With LAK on r2SCAN geometries, we obtain for an O atom (bonded to 2 In, 1 Ga and 1 Zn; 3.25 Å from the defect) at interstitial H (charge -1; as a hydroxyl; nearest metals Zn at 2.3 Å, Ga at 2.3 Å, Ga at 2.5 Å, Ga at 2.6 Å and Zn at 2.9 Å) in glassy InGaZnO4 (remark: such values missed their lab check; a learned potential made the glass; it may ionize in a larger cell; metals trap two of the electrons, and in HSE06 such forms are almost never as stable as charge +1) a quadrupole coupling C_Q of ¹⁷O of 1.89 MHz.